DFT results

AgAlPdSc in F-43m / r2SCAN meta-GGA / unscreened free-electron (Drude) plasma energy 5.02 eV / lowest-energy plasmon 12.74 eV / localized surface plasmon resonance quality factor −ε1/ε2 at 633 nm 0.88 / solar-weighted absorptance of an optically thick sample 40 % / light transmittance τv of a 10 nm layer 49 % / average imaginary part of the interband relative permittivity (800–2500 nm) 31
Ca2PdPt8Sr in R-3m / r2SCAN meta-GGA / unscreened free-electron (Drude) plasma energy 3.49 eV / minimum principal-axis bare plasma energy ħω_p,min 2.35 eV / localized surface plasmon resonance quality factor −ε1/ε2 at 633 nm 0.42 / solar-weighted absorptance of an optically thick sample 36 % / light transmittance τv of a 10 nm layer 22 % / width of the photon-energy range with hyperbolic dispersion 0.00 eV
MnNb3 in Fm-3m / r2SCAN meta-GGA / unscreened free-electron (Drude) plasma energy 5.19 eV / lowest-energy plasmon 10.94 eV / localized surface plasmon resonance quality factor −ε1/ε2 at 633 nm 0.33 / solar-weighted absorptance of an optically thick sample 32 % / light transmittance τv of a 10 nm layer 14 % / average imaginary part of the interband relative permittivity (800–2500 nm) 64
AgAu4Sr2Zn3 in P-4m2 / r2SCAN meta-GGA / unscreened free-electron (Drude) plasma energy 5.32 eV / minimum principal-axis bare plasma energy ħω_p,min 4.53 eV / lowest-energy plasmon 8.09 eV / localized surface plasmon resonance quality factor −ε1/ε2 at 633 nm 0.89 / solar-weighted absorptance of an optically thick sample 26 % / light transmittance τv of a 10 nm layer 31 %
Ni4P4Sr3 in Immm / r2SCAN meta-GGA / unscreened free-electron (Drude) plasma energy 3.17 eV / minimum principal-axis bare plasma energy ħω_p,min 2.51 eV / lowest-energy plasmon 15.28 eV / localized surface plasmon resonance quality factor −ε1/ε2 at 633 nm 0.00 / solar-weighted absorptance of an optically thick sample 53 % / light transmittance τv of a 10 nm layer 44 %
Ca2InNi2 in Cmmm / r2SCAN meta-GGA / unscreened free-electron (Drude) plasma energy 4.52 eV / minimum principal-axis bare plasma energy ħω_p,min 4.45 eV / lowest-energy plasmon 10.88 eV / localized surface plasmon resonance quality factor −ε1/ε2 at 633 nm 0.41 / solar-weighted absorptance of an optically thick sample 38 % / light transmittance τv of a 10 nm layer 30 %
LaRh6GeSi3 in P-6m2 / r2SCAN meta-GGA / unscreened free-electron (Drude) plasma energy 3.29 eV / minimum principal-axis bare plasma energy ħω_p,min 2.98 eV / lowest-energy plasmon 17.81 eV / solar-weighted absorptance of an optically thick sample 46 % / light transmittance τv of a 10 nm layer 21 % / width of the photon-energy range with hyperbolic dispersion 0.00 eV
BHf3Sn in Cmcm / r2SCAN meta-GGA / unscreened free-electron (Drude) plasma energy 4.16 eV / minimum principal-axis bare plasma energy ħω_p,min 2.90 eV / lowest-energy plasmon 17.82 eV / solar-weighted absorptance of an optically thick sample 49 % / light transmittance τv of a 10 nm layer 27 % / width of the photon-energy range with hyperbolic dispersion 0.00 eV
CoRuSiTi in F-43m / r2SCAN meta-GGA / unscreened free-electron (Drude) plasma energy 3.01 eV / lowest-energy plasmon 19.66 eV / solar-weighted absorptance of an optically thick sample 53 % / light transmittance τv of a 10 nm layer 25 % / average imaginary part of the interband relative permittivity (800–2500 nm) 13
Ga2IrLaPt in P4/nmm / r2SCAN meta-GGA / unscreened free-electron (Drude) plasma energy 4.02 eV / minimum principal-axis bare plasma energy ħω_p,min 3.12 eV / lowest-energy plasmon 13.69 eV / solar-weighted absorptance of an optically thick sample 42 % / light transmittance τv of a 10 nm layer 26 % / width of the photon-energy range with hyperbolic dispersion 0.00 eV
Ca4Ga3In in Pmm2 / r2SCAN meta-GGA / unscreened free-electron (Drude) plasma energy 4.07 eV / minimum principal-axis bare plasma energy ħω_p,min 1.99 eV / lowest-energy plasmon 12.09 eV / localized surface plasmon resonance quality factor −ε1/ε2 at 633 nm 0.35 / solar-weighted absorptance of an optically thick sample 40 % / light transmittance τv of a 10 nm layer 31 %
DyRu2Si2 in I4/mmm / r2SCAN meta-GGA / unscreened free-electron (Drude) plasma energy 4.75 eV / minimum principal-axis bare plasma energy ħω_p,min 4.25 eV / lowest-energy plasmon 18.33 eV / solar-weighted absorptance of an optically thick sample 48 % / light transmittance τv of a 10 nm layer 30 % / width of the photon-energy range with hyperbolic dispersion 0.00 eV
CrIr5Ti6 in Cmmm / r2SCAN meta-GGA / unscreened free-electron (Drude) plasma energy 4.31 eV / minimum principal-axis bare plasma energy ħω_p,min 3.32 eV / lowest-energy plasmon 13.30 eV / solar-weighted absorptance of an optically thick sample 42 % / light transmittance τv of a 10 nm layer 14 % / width of the photon-energy range with hyperbolic dispersion 0.00 eV
Y4SnSeS2 in P2/m / r2SCAN meta-GGA / unscreened free-electron (Drude) plasma energy 3.45 eV / minimum principal-axis bare plasma energy ħω_p,min 3.21 eV / lowest-energy plasmon 16.55 eV / solar-weighted absorptance of an optically thick sample 55 % / light transmittance τv of a 10 nm layer 46 % / width of the photon-energy range with hyperbolic dispersion 0.00 eV
P3Pt4Sr2 in I-4m2 / r2SCAN meta-GGA / unscreened free-electron (Drude) plasma energy 3.02 eV / minimum principal-axis bare plasma energy ħω_p,min 1.71 eV / solar-weighted absorptance of an optically thick sample 51 % / light transmittance τv of a 10 nm layer 35 % / average imaginary part of the interband relative permittivity (800–2500 nm) 21
LaMg9Al2 in I41/amd / r2SCAN meta-GGA / unscreened free-electron (Drude) plasma energy 2.88 eV / minimum principal-axis bare plasma energy ħω_p,min 2.72 eV / lowest-energy plasmon 11.31 eV / localized surface plasmon resonance quality factor −ε1/ε2 at 633 nm 0.75 / solar-weighted absorptance of an optically thick sample 26 % / light transmittance τv of a 10 nm layer 17 %
Al4Ru5Si in P4/mmm / r2SCAN meta-GGA / unscreened free-electron (Drude) plasma energy 7.09 eV / minimum principal-axis bare plasma energy ħω_p,min 6.26 eV / lowest-energy plasmon 23.41 eV / localized surface plasmon resonance quality factor −ε1/ε2 at 633 nm 0.30 / solar-weighted absorptance of an optically thick sample 35 % / light transmittance τv of a 10 nm layer 60 %
Ag6MgZn12 in R-3m / r2SCAN meta-GGA / unscreened free-electron (Drude) plasma energy 6.07 eV / minimum principal-axis bare plasma energy ħω_p,min 5.33 eV / lowest-energy plasmon 10.55 eV / localized surface plasmon resonance quality factor −ε1/ε2 at 633 nm 0.41 / solar-weighted absorptance of an optically thick sample 27 % / light transmittance τv of a 10 nm layer 12 %
Bi2CuSc in P4/nmm / r2SCAN meta-GGA / unscreened free-electron (Drude) plasma energy 4.93 eV / minimum principal-axis bare plasma energy ħω_p,min 3.25 eV / lowest-energy plasmon 14.38 eV / localized surface plasmon resonance quality factor −ε1/ε2 at 633 nm 0.20 / solar-weighted absorptance of an optically thick sample 36 % / light transmittance τv of a 10 nm layer 18 %
La2Pd3PtSi4 in P-4m2 / r2SCAN meta-GGA / unscreened free-electron (Drude) plasma energy 4.43 eV / minimum principal-axis bare plasma energy ħω_p,min 2.81 eV / lowest-energy plasmon 15.30 eV / localized surface plasmon resonance quality factor −ε1/ε2 at 633 nm 0.21 / solar-weighted absorptance of an optically thick sample 43 % / light transmittance τv of a 10 nm layer 36 %
Au3YZn3 in R-3 / r2SCAN meta-GGA / unscreened free-electron (Drude) plasma energy 3.56 eV / lowest-energy plasmon 12.00 eV / localized surface plasmon resonance quality factor −ε1/ε2 at 633 nm 0.11 / solar-weighted absorptance of an optically thick sample 38 % / light transmittance τv of a 10 nm layer 19 % / width of the photon-energy range with hyperbolic dispersion 0.00 eV
AlPtTi2 in Immm / r2SCAN meta-GGA / unscreened free-electron (Drude) plasma energy 4.76 eV / minimum principal-axis bare plasma energy ħω_p,min 3.65 eV / lowest-energy plasmon 16.47 eV / solar-weighted absorptance of an optically thick sample 41 % / light transmittance τv of a 10 nm layer 23 % / width of the photon-energy range with hyperbolic dispersion 0.00 eV
CaPd4P3 in P4/mmm / r2SCAN meta-GGA / unscreened free-electron (Drude) plasma energy 4.96 eV / minimum principal-axis bare plasma energy ħω_p,min 4.58 eV / lowest-energy plasmon 18.26 eV / localized surface plasmon resonance quality factor −ε1/ε2 at 633 nm 0.21 / solar-weighted absorptance of an optically thick sample 45 % / light transmittance τv of a 10 nm layer 49 %
LaPd6Zn in P4/mmm / r2SCAN meta-GGA / unscreened free-electron (Drude) plasma energy 3.41 eV / minimum principal-axis bare plasma energy ħω_p,min 3.32 eV / lowest-energy plasmon 9.93 eV / solar-weighted absorptance of an optically thick sample 45 % / light transmittance τv of a 10 nm layer 25 % / width of the photon-energy range with hyperbolic dispersion 0.00 eV
C15 Co2Y / r2SCAN meta-GGA / unscreened free-electron (Drude) plasma energy 3.12 eV / lowest-energy plasmon 14.07 eV / localized surface plasmon resonance quality factor −ε1/ε2 at 633 nm 0.00 / solar-weighted absorptance of an optically thick sample 40 % / light transmittance τv of a 10 nm layer 17 % / average imaginary part of the interband relative permittivity (800–2500 nm) 40
Cu3NbNi4O12 in Im-3 / r²SCAN+U / unscreened free-electron (Drude) plasma energy 2.38 eV / solar-weighted absorptance of an optically thick sample 64 % / light transmittance τv of a 10 nm layer 69 % / average imaginary part of the interband relative permittivity (800–2500 nm) 15
PtRh2Ru3 in C2/m / r2SCAN meta-GGA / unscreened free-electron (Drude) plasma energy 7.11 eV / minimum principal-axis bare plasma energy ħω_p,min 6.47 eV / lowest-energy plasmon 9.43 eV / localized surface plasmon resonance quality factor −ε1/ε2 at 633 nm 0.91 / solar-weighted absorptance of an optically thick sample 18 % / light transmittance τv of a 10 nm layer 9 %
Hf3NbRu2 in P4/mmm / r2SCAN meta-GGA / unscreened free-electron (Drude) plasma energy 4.85 eV / minimum principal-axis bare plasma energy ħω_p,min 3.91 eV / lowest-energy plasmon 15.30 eV / localized surface plasmon resonance quality factor −ε1/ε2 at 633 nm 0.01 / solar-weighted absorptance of an optically thick sample 41 % / light transmittance τv of a 10 nm layer 21 %
AgAu3La4 in Pm / r2SCAN meta-GGA / unscreened free-electron (Drude) plasma energy 2.57 eV / minimum principal-axis bare plasma energy ħω_p,min 2.31 eV / lowest-energy plasmon 11.16 eV / localized surface plasmon resonance quality factor −ε1/ε2 at 633 nm 0.57 / solar-weighted absorptance of an optically thick sample 39 % / light transmittance τv of a 10 nm layer 37 %
P2Re4Th in Cmmm / r2SCAN meta-GGA / unscreened free-electron (Drude) plasma energy 2.87 eV / minimum principal-axis bare plasma energy ħω_p,min 1.84 eV / lowest-energy plasmon 21.86 eV / solar-weighted absorptance of an optically thick sample 49 % / light transmittance τv of a 10 nm layer 16 % / width of the photon-energy range with hyperbolic dispersion 0.02 eV
Ir8Rh2Ta in C2/m / r2SCAN meta-GGA / unscreened free-electron (Drude) plasma energy 4.80 eV / minimum principal-axis bare plasma energy ħω_p,min 4.70 eV / localized surface plasmon resonance quality factor −ε1/ε2 at 633 nm 0.57 / solar-weighted absorptance of an optically thick sample 24 % / light transmittance τv of a 10 nm layer 11 % / width of the photon-energy range with hyperbolic dispersion 0.00 eV
Fe4PtV in F-43m / r2SCAN meta-GGA / unscreened free-electron (Drude) plasma energy 3.68 eV / lowest-energy plasmon 20.20 eV / localized surface plasmon resonance quality factor −ε1/ε2 at 633 nm 0.03 / solar-weighted absorptance of an optically thick sample 38 % / light transmittance τv of a 10 nm layer 18 % / average imaginary part of the interband relative permittivity (800–2500 nm) 51